Task: estimate the r2SCAN+U result for rhombohedral Mg2MnWO6 (space group R3).
Answer: minimum tungsten–oxygen bond distance d_min 1.88 Å, minimum magnesium–oxygen bond distance d_min 2.00 Å and minimum manganese–oxygen bond distance d_min 2.06 Å

Q: What does r2SCAN+rVV10 give for orthorhombic La5Ga2Te2 (space group Cmce)?
A: The Ga atomic magnetic moment μ(Ga) is -0.03 μ_B.

Task: estimate the r2SCAN result for Pd5AgAs (space group P4/mmm).
Answer: G-modulus 46.8 GPa, modulus of elasticity in tension 127 GPa, Poisson's ratio 0.36, density 10.6 g/cm³, bulk modulus (K) 153 GPa and universal anisotropy index A^U 0.34

Task: estimate the r2SCAN+rVV10 result for rhombohedral Cs2Rb2CdP2 (space group R-3m).
Answer: electron effective mass m* 0.30 m₀

Q: What does r2SCAN give for TaAl12 (space group Im-3)?
A: The principal component of the electric field gradient at the tantalum site is 0.00 ×10²¹ V/m², the principal component of the electric field gradient at the aluminum site is -2.20 ×10²¹ V/m², the EFG asymmetry parameter η at the Al site is 0.42, the Al quadrupolar coupling constant CQ (absolute value) is 7.81 MHz and the highest zero-field quadrupole resonance frequency of the Al nuclei is 2.27 MHz.

Task: estimate the r2SCAN result for orthorhombic AgCrSnSe3 (space group Cmcm).
Answer: G-modulus 20.5 GPa, modulus of elasticity in tension 53.5 GPa, Poisson's ratio 0.30, density 6.03 g/cm³, bulk modulus (K) 37.8 GPa and universal anisotropy index A^U 2.0

Task: estimate the r2SCAN result for V6Mo5Pd (space group Immm).
Answer: imaginary part of the interband dielectric function at 3 eV 24 and imaginary part of the interband dielectric function at 5 eV 12

Task: estimate the r2SCAN+U result for Na2TiV2O6 (space group C2/m).
Answer: number of 3d electrons per titanium atom in filled states 1.9, Ti 3d-band center vs. VBM (occupied states) -5.04 eV, number of 3d electrons per vanadium atom in filled states 3.1, V 3d-band center vs. VBM (occupied states) -2.46 eV, number of 2p electrons per oxygen atom in filled states 5.0 and O 2p-band center vs. VBM (occupied states) -4.22 eV